First-principles data

Cr3Co3Bi2 (space group P-6m2) / PBEsol / computed electronic band gap 0.0 eV
ordered Si0.5Ge0.5 (space group R3m, #160), -0.5% biaxial strain in the (11-20) plane / PBEsol / a 3.910 Å / length of lattice vector c 38.19 Å / density 3.955 g cm⁻³ / mean NN distance 2.379 Å / shortest Ge nearest-neighbour distance 2.390 Å / distance from Ge to its farthest first-shell neighbor 2.442 Å
W6PtAl (space group Pm-3) / r2SCAN / electronic DOS in a window of about ±0.2 eV centered on the Fermi energy 0.396 states/eV per atom
As2Ge2Te5 (space group P-3m1, #164) / LDA / volume per atom 26 Å3/atom
TiSi2GeO8 (space group P-1) / r2SCAN / density 4.784 g cm⁻³ / mean NN distance 1.792 Å / a 4.355 Å / b-axis length 5.145 Å / length of lattice vector c 5.154 Å / average of the 6 shortest interatomic distances from the Ti site 1.938 Å
GeSb2SeTe3 (space group Imm2, #44), at 2 GPa / PET-OMat-S (machine-learned potential) / volume per atom 30 Å3/atom
TiAgAl (space group P3m1) / PBE / elastic tensor component C13 61.95 GPa / elastic tensor component C33 186.4 GPa / elastic tensor component C44 27.03 GPa
Mg3SeTe2 (space group Imm2, #44), -1.5% uniaxial strain along [100] / LDA / strain-induced change in total energy 0.947 meV/atom / uniaxial tensile stress (negative in compression) -0.642 GPa
B4Ir6LuY (space group P6/mmm, #191) / PET-OMAD-S (machine-learned potential) / enthalpy of formation -0.7 eV atom⁻¹
Pt6STe5 (space group Cm, #8), +5.4% shear strain between [100] and [010] / PBE / computed electronic band gap 0.0 eV
C15 Fe2Lu (space group Fd-3m, #227), no spin / LDA (VWN) (remark: doubtful: it includes the strain energy of another functional's geometry) / energy relative to the ferromagnetically initialized state 72.17 meV per Fe atom
O6RuSr2Zr (space group P4/mbm, #127), -1% uniaxial strain along [110] / optB88-vdW / volume per atom 13 Å3/atom
CdSn2O5 (space group Cmcm), on the lattice of ZnSn2O5 / PBE0@PBE / computed direct gap E_g,dir 3.088 eV
AlB7N8 (space group Cm, #8), +2% biaxial strain in the (001) plane / PBE / distance from Al to its farthest first-shell neighbor 1.830 Å / lattice strain Δd/d_0 of the (001) planes -0.580 %
O4TaTi (space group Pmmm, #47) / PET-OMat-S (machine-learned potential) (remark: without LO-TO splitting) / highest optical phonon frequency at Γ 706 1/cm
ordered Ge0.125Si0.875 (space group Amm2, #38), +1% uniaxial strain along [001] / GFN1-xTB (tight binding) / minimum optical phonon frequency ω_min at the Γ point (imaginary modes negative) 77.24 1/cm
MgCuO2 (space group Pm) / PBE / electronic DOS in a window of about ±0.4 eV centered on the Fermi energy 0.631 states/eV per atom / spin polarization P close to the Fermi level -40.83 % / maximum atom-resolved spin moment 0.585 μB
W3MoFe8 (space group P3m1), -2% biaxial strain in the (10-10) plane / PBE (remark: doubtful) / volume per atom 12 Å3/atom
AlBaLaO4 (space group I4mm, #107), on the lattice of SrLaAlO4 / SevenNet-0 (machine-learned potential) (remark: without LO-TO splitting) / highest optical phonon frequency at Γ 622 1/cm
scotlandite (lead sulfite) / WC (remark: doubtful: it includes the strain energy of another functional's geometry) / enthalpy of formation -1.3 eV atom⁻¹; vs expt.: PbSO3 (phase not stated): formation enthalpy -669.9 kJ/mol, or -1.389 eV/atom (298 K)
ScLuO3 (space group P-3m1) / PBE / orientationally averaged effective hole mass (harmonic average) 0.875 mₑ
GeF2 (space group Pnma) / LDA / computed direct gap E_g,dir 4.272 eV
CoCu3 (space group Fm-3m, #225), on the lattice of Cu3Al / PBE / net magnetic moment μ 0.4 μB per atom
InGa4P2Sb3 (space group R3m) / revPBE+D3(BJ) / enthalpy of formation -0.1 eV atom⁻¹